Within vdW-DF-C09, a B dopant on a N site in hexagonal ZrN (space group P6$_3$/mmc, No. 194) (under +0.8% of biaxial strain in the (0001) plane, 1 in 18) (remark: doubtful: it includes the strain energy of another functional's geometry) is found to have a substitution energy of 3.79 eV.
Within DFT-PBEsol, a nanosheet of SnPt$_2$Se$_6$ is found to have a cell parameter a of 3.738 Å, a unit-cell parameter b of 19.31 Å, a mean nearest-neighbour distance of 2.519 Å, a vertical height h between the lowest and highest atoms of 3.013 Å and an average nearest-neighbor distance around Pt (CN = 6) of 2.502 Å.